DFT results

| Crystal | System | Functional | Result |
|---|---|---|---|
| Mg-substituted polar orthorhombic HfO$_{2}$ with Mg on 3.12% of cation sites, having compensating vacancies on 1.56% and uncompensated vacancies on 3.12% of its O sites | stress-free, Hf$_{31}$MgO$_{61}$ SQS supercell, one configuration | r2SCAN+rVV10 | mean atomic charge of Mg from Bader analysis 1.77 e; mean atomic charge of Hf from Bader analysis 2.65 e; mean atomic charge of O from Bader analysis -1.37 e |
| ZrO$_{2}$ in the monoclinic P21/c structure, Mg content 3.12% of cation sites, oxygen-vacancy content 1.56% compensating and 3.12% uncompensated, per oxygen site | stress-free, Zr$_{31}$MgO$_{61}$ SQS supercell, one configuration | r2SCAN+rVV10 | mean atomic charge of Mg from Bader analysis 1.77 e; mean atomic charge of Zr from Bader analysis 2.60 e; mean atomic charge of O from Bader analysis -1.35 e |